DFT-r2SCAN predicts that B solute atom at the Σ3 (111) symmetric tilt grain boundary about [1-10] in fcc Cu (0.66 nm² per solute atom) (remark: not checked against measurements) has a free-surface segregation energy, ΔE_seg^FS, relative to interstitial solute in bulk Cu, for the lowest-energy site on either fracture surface (negative = segregation favored) of -0.36 eV.

DFT-r2SCAN predicts that O at the coincidence interface of Cu(111) with C-terminated 3C-SiC(-1-1-1) (one solute atom per 0.72 nm², matched at 13:9 surface cells, rotated by 13.9°, SiC strained by -1.4% and -1.4%) (remark: not checked against measurements; an idealized interface, with no sites tried inside the SiC; includes a transfer of charge that parted faces wouldn't have) has an E_seg,FS (interstitial site in bulk Cu, solute on the SiC fracture surface, negative if favourable) of -1.23 eV.

DFT-r2SCAN gives C-segregated Cu(111)/wz-AlN(000-1) coincidence interface, N-terminated (Γ = 1/0.72 atoms/nm², 13:9 interface supercell, twisted by 13.9°, AlN lattice strained -2.2% and -2.2%) (remark: not checked against measurements; an idealized interface, with no sites tried inside the AlN; may not be fully relaxed; the conductor would break within itself first; the fracture surfaces are metastable; includes a transfer of charge that parted faces wouldn't have) an E_seg,FS (interstitial site in bulk Cu, solute on the AlN fracture surface, negative if favourable) of -3.86 eV.

DFT-r2SCAN gives C at the Cu(111)/TaN(0001) coincidence interface with Ta-terminated WC-type TaN (Γ = 1/0.66 atoms/nm², 4:3 interface supercell, twisted by 30°, TaN lattice strained -0.6% and -0.6%) (remark: not checked against measurements; an idealized interface, with no sites tried inside the TaN; the two sides sheared, so it depends on the coverage; the host has moments that may be an artifact; the conductor would break within itself first) an E_seg,FS (interstitial site in bulk Cu, solute on the Cu fracture surface, negative if favourable) of -0.28 eV.